First-principles data

According to r2SCAN shifted to the HSE06 gap, NpNaRbF₆ (space group P3̄1c) has a refractive index at long wavelengths of 1.40, an electronic permittivity of 1.96, a refractive index at 589 nm of 1.41, a birefringence at long wavelengths of 0.017, a birefringence at 589 nm of 0.018 and a Abbe number of 79.